When rhombohedral ordered RuGe<sub>0.75</sub>Sn<sub>0.25</sub> (No. 146) (ε<sub>biax</sub> = +1.6% in the (0001) plane) is calculated with PBEsol, the energy difference ΔE with respect to the unstrained lattice is 7.591 meV per atom and the average in-plane stress (tensile positive) is 5.378 GPa.
When tetragonal PbBi (No. 123) (ε<sub>biax</sub> = -3% in the (110) plane) is calculated with PBE, the mean atomic volume is 32.1 A^3/atom.
When trigonal TaSiC<sub>2</sub> (No. 156) (ε<sub>biax</sub> = +2.25% in the (0001) plane) is calculated with WC, the density of states within about 0.2 eV of the Fermi energy is 0.192 states/eV per atom.
When tetragonal SrCaTi<sub>2</sub>O<sub>6</sub> (No. 121) (ε<sub>biax</sub> = -1.2% in the (001) plane) is calculated with r2SCAN+D3(BJ)-ATM (remark: without LO-TO splitting), the highest optical phonon frequency at Γ is 850 cm-1.
We ran SevenNet-l3i5 (machine-learned potential) on tetragonal Pt<sub>2</sub>P (No. 129) (remark: doubtful: it relaxed to a cell whose proportions differ from the given one's by over 8%; without LO-TO splitting) and found that its highest optical phonon frequency at Γ is 418 cm-1.
When a 2D sheet of Zr<sub>2</sub>TiSe<sub>6</sub> is calculated with HSE06 (remark: doubtful: the step to a band edge, which was taken from another method's bands, may not hold here), the calculated minimum vertical band gap is 1.227 eV.
When orthorhombic Na<sub>4</sub>Fe<sub>4</sub>PAs<sub>3</sub> (No. 25) is calculated with PBEsol, the heat of formation is -0.36 eV per atom.
When Ni4AuCuSn2 (R-3m) is calculated with PBEsol, the mean atomic volume is 13.5 A^3/atom.
When a 2D sheet of SnO is calculated with PBE, the EA is 2.17 eV.
When a 2D sheet of CuInP<sub>2</sub>Se<sub>6</sub> (+2% uniaxial strain along the shortest lattice vector) is calculated with HSE06, the calculated minimum vertical band gap is 1.548 eV.
We ran PBE+D4 on hexagonal In<sub>2</sub>GaAlS<sub>6</sub> (No. 187) and found that its hole effective mass (harmonic mean over directions) is 0.913 mₑ.
When WC-type NbN (P-6m2) (-2.4% biaxial strain in the (10-10) plane) is calculated with PET-OMat-S (machine-learned potential) (remark: without LO-TO splitting), the highest optical phonon frequency at Γ is 585 cm-1.